TaPO5 (1 0 0) surface (space group No. 129), 12.9 Å film by PBEsol -> computed band gap 2.67 eV
ordered Hf0.5Zr0.5Se2 (1 0 0) surface (space group No. 119), 10.5 Å film by HSE06 -> computed band gap 1.18 eV